Calculated properties

1. CdZn3S3Se [P3m1], +1.5% biaxial strain in the (0001) plane: Stillinger-Weber (force field) strain energy 4.345 meV atom⁻¹, average of the two in-plane principal stresses (tension taken as positive) 2.116 GPa
2. GaAl6N7 [R3m], +3% biaxial strain in the (0001) plane, other dimensions held: PET-OMAD-S+D3(BJ) (machine-learned potential) strain energy 27.80 meV atom⁻¹, average of the two in-plane principal stresses (tension taken as positive) 13.39 GPa
3. Zn2SeTe [P-4m2], +1% biaxial strain in the (100) plane: Stillinger-Weber (force field) strain energy 1.994 meV atom⁻¹, average of the two in-plane principal stresses (tension taken as positive) 1.219 GPa
4. Si5C3Ge2 [I-4m2], +1.2% uniaxial strain along [001]: DFT-PBE (remark: doubtful) strain energy 1.050 meV atom⁻¹